Calculated properties

r2SCAN predicts that PdNaAs (Cmcm) has a net magnetic moment of 0.00 μB/atom.
r2SCAN gives Pd₂P₃S (P1̄) a formation energy of -0.48 eV/atom.
PBEsol, with HSE06's band energies predicts that Cu₃K₃P₂ (R3̄m) (carriers: electrons) has an electrons' density-of-states mass on HSE06's bands of 1.06 mₑ.
r2SCAN gives RhGaO₃ (C2/m) a computed band gap of 1.52 eV.
PBE gives Zr₂B₂C (R3̄m) a formation energy of -0.93 eV/atom.
PBEsol gives RhHfGe (P6̄2m) a volume of 16.0 Å³/atom.
r2SCAN+rVV10 gives ZnAg₂GeSe₄ (I4̄) a net magnetic moment of 0.00 μB/atom.
r2SCAN+rVV10 gives La3Ir2C2Sb (Pmmm) a spin polarisation of the current, negative for the minority spin of 0.0 %, a root-mean-square Fermi velocity of 6.27 10⁵ m/s, a lowest plasma frequency of any direction of 1.89 eV, a resistivity times mean free path of 14.1 10⁻¹⁶ Ω m², a resistivity times mean free path, along the best axis of 6.9 10⁻¹⁶ Ω m² and a resistivity times mean free path, along the worst axis of 80.4 10⁻¹⁶ Ω m².
r2SCAN gives PtO2 (Pnma) a net magnetic moment of 0.00 μB/atom.
PBEsol predicts that Tl₂Sc₂C (P3̄m1) has a logarithmic mean energy of the phonons that couple of 16.5 meV and a product of λ and the phonons' mean square energy of 286 meV².
PBEsol gives ZrLi₃P₂ (P3̄m1) a net magnetic moment of 0.00 μB/atom.
r2SCAN+rVV10 predicts that Pb₅Ba₃S₈ (R3m) has a hole mass in the heaviest direction of 0.28 mₑ, a holes' distance to the next band at their edge of 1.28 eV, an electrons' least distance to the next band, among the states near their edge of 0.13 eV, a holes' least distance to the next band, among the states near their edge of 1.01 eV, a distance from the electrons' edge to the other spin's of 0.00 eV and a distance from the holes' edge to the other spin's of 0.00 eV.
PBEsol gives BeCuPd₂ (Fm3̄m) a computed band gap of 0.00 eV.
r2SCAN+rVV10 predicts that LiCu2(BF4)F4 (P21/c) has a volume of 10.8 Å³/atom.
the learned potential PET-MAD, at its own relaxed structure and not DFT's gives LiNaO (P2₁3) a volume, as a learned potential alone relaxes it of 11.35 Å³ per atom, a formation energy, as a learned potential alone relaxes it of -1.645 eV per atom and an energy above rivals, as a learned potential alone relaxes it of 34 meV per atom.
r2SCAN+rVV10 gives Zr₂NaSe₃Br₃ (P31m) a net magnetic moment of 0.00 μB/atom.
r2SCAN+D4 gives CuNbCl6 (P3) an energy above competing phases of 18 meV/atom.
HSE06 predicts that K₂S₂O₇ (potassium pyrosulfate) (C2/m) has a computed band gap of 7.02 eV.
r2SCAN predicts that Ru₂SrP₂ (I4/mmm) (wavelength: 633, thickness: 10) has a least plasma energy over polarisations of 3.38 eV, a reflectance at 633 nm of 45 %, a plasmonic quality −ε1/ε2 at 633 nm of 0.00, a lightness L* of 69, a redness a* of 7 and a yellowness b* of -4.
HSE06 predicts that γ-sodium tetrafluoroberyllate has a computed least direct gap of 9.23 eV.
r2SCAN predicts that AgLuSeS (I4₁md) has a net magnetic moment of 0.00 μB/atom.
r2SCAN, of the electrons alone, at long wavelengths gives InPb₂TlS₄ (Cmmm) a birefringence of 0.210 and a refractive index of 3.396.
anisotropic Eliashberg theory in PBEsol gives LuAuGe (P63mc) a superconducting temperature by anisotropic Eliashberg theory of 0.0 K.
r2SCAN gives OsTcNb₂ (Fm3̄m) a plasma energy in r2SCAN of 5.68 eV, a resistivity at 300 K of a square wire 8 nm wide in r2SCAN of 40.0 μΩ cm, a phonon-limited resistivity at 77 K by Ziman's formula in r2SCAN of 4.03 μΩ cm, a rise of the phonon-limited resistivity with temperature at 300 K in r2SCAN of 0.37 % per K, a Drude lifetime of the electrons at 300 K in r2SCAN of 5.3 fs and a ratio of the highest to the lowest resistivity by direction in r2SCAN of 1.